{"compound": "TaBa2RbO5", "space_group": "Immm", "system": "biaxially strained by -0.8% in the (010) plane", "method": "r2SCANh", "calculated minimum direct energy gap [eV]": 4.675}
{"compound": "MoNb6Pd", "space_group": "I4/mmm", "method": "PET-MAD-S 1.6 (machine-learned potential)", "stiffness matrix element C44 [GPa]": 44.74, "Voigt-Reuss-Hill Poisson ratio ν_VRH": 0.341, "polycrystalline P-wave velocity [km s⁻¹]": 4.899, "transverse elastic wave velocity in the polycrystal [km s⁻¹]": 2.408, "elastic-constant Debye temperature TD [K]": 310.8}
{"compound": "TaW3Mo4", "space_group": "Pmmm", "system": "-0.75% biaxial strain in the (100) plane", "method": "PET-OMat-S (machine-learned potential)", "atomic volume [Å³/atom]": 16.0}
{"compound": "Ti2CSi", "space_group": "P6_3/mmc", "method": "mBEEF", "atomic volume [Å³/atom]": 12.7}
{"compound": "damiaoite (In2Pt)", "system": "shear strain of +4.5% between the [110] and [001] directions", "method": "HSE06", "calculated band gap [eV]": 0.00}
{"compound": "Li2Hg2PSb", "space_group": "R3m", "system": "-1.5% uniaxial strain along [1-100]", "method": "OFR2", "N(E) within ~0.2 eV of EF [states/eV per atom]": 0.082}
{"compound": "NbTl2FrS4", "space_group": "I-42m", "system": "uniaxial strain ∥ [110]: +1.6%", "method": "r²SCAN", "strain energy Es [meV atom⁻¹]": 0.103, "axial stress under uniaxial loading (tensile positive) [GPa]": 0.058}
{"compound": "BiMgNa", "space_group": "F-43m", "method": "PET-OMAD-S+D3(BJ) (machine-learned potential)", "remark": "without LO-TO splitting", "top zone-centre optical mode [cm-1]": 200}